Computed values

Calculations on the (100) surface of GaSbO₄ [Cmmm] with r²SCAN yield a surface energy of 0.64 J/m2.
With r2SCAN+D4, we obtain for BiAsO₃ [P2₁/c] a calculated least direct gap of 3.44 eV.
Calculations on Ag₅Te₄ [Pmm2] with r²SCAN yield a bulk modulus of 30 GPa.
Calculations on AlO₂H [R3m] with HSE06 yield a calculated least direct gap of 8.00 eV.
Calculations on Be₃Ni₂Co [P3̄m1] with r²SCAN yield a volume of 8.6 Å³/atom.
Calculations on the (201) surface of In₃S₄ [C2/m] with r²SCAN yield a surface energy of 0.22 J/m2.
Calculations on Sn₂PbGeTe₄ [Cm] with r2SCAN+rVV10 yield a volume of 31.4 Å³/atom.
With r2SCAN with the gap of HSE06, with independent particles, we obtain for Pd₂Ni₂TiHf₃Ge₄ [Cmm2] a film's extinction coefficient k at 365 nm of 2.57 and a film's refractive index n at 365 nm of 3.75.
With r²SCAN, we obtain for the (011) surface of IrTa [Pmma] a work function of 4.62 eV.
Calculations on the (041) surface of NbTe₅ [Cmcm] with r2SCAN+rVV10 yield a surface energy of 0.20 J/m2.
With Meep, on r2SCAN, we obtain for ErZr3Ru4 [Im-3m] a wire-grid extinction ratio at 365 nm of 46.0 dB and a wire-grid transmittance at 365 nm of 61 %.
With HSE06, we obtain for CdCN₂ [P6₃/mmc] a calculated least direct gap of 3.41 eV and a calculated band gap with spin-orbit coupling of 3.38 eV.
Calculations on Ni₄Co₃Fe [I4/mmm] with r²SCAN yield a shear modulus of 98 GPa and a Young's modulus of 255 GPa.
With r2SCAN+rVV10, we obtain for As₂S₃ [P3₁] a formation energy of -0.14 eV/atom. Experimentally, As2S3 (orpiment, P21/c) has a formation enthalpy of -0.199 eV/atom (298.15 K).
With r²SCAN, we obtain for NbPbSr₂O₆ [P2₁/c] a formation energy of -2.62 eV/atom.
Calculations on SnInScSe₄ [R3m] with vdW-DF3-opt2 yield a volume of 25.4 Å³/atom.
Calculations on the (100) surface of Rh₂Zr₃Y₂ [C2/c] with r²SCAN yield a surface energy of 1.18 J/m2.
Calculations on the (110) surface of Bi₃La₃O₁₁ [Pn3̄] with r²SCAN (remark: perhaps lowered by a distortion) yield a surface energy of 0.51 J/m2.
Calculations on NbTa₂N₅ [Cmcm] with r2SCAN with the gap of HSE06, with independent particles yield a film's extinction coefficient k at 248 nm of 1.88 and a film's refractive index n at 248 nm of 2.84.
With perturbation theory (r2SCAN), we obtain for Zn₃Te₂Se [Cc] an electronic permittivity, as AMSET was given it of 7.4.
With HSE06, we obtain for GaCsSe₂ [C2/c] a formation energy of -1.12 eV/atom.
Calculations on NbV3O8 [Cm] with Boltzmann equation in r2SCAN+U yield a share of the lattice thermal conductivity that is tunnelling between modes at 300 K by the Boltzmann equation in r2SCAN+U of 6.27 % and a mean width of the phonons, as a share of their frequency, in r2SCAN+U at 300 K of 2.1 %.
Calculations on Sr3CaY2MgSn5O18 [P21/m] with HSE06 yield a net magnetic moment of 0.00 μB/atom.
Calculations on Pb₂Ag₂Te₂S [R3̄m] with r2SCAN+rVV10 yield a formation energy of -0.34 eV/atom.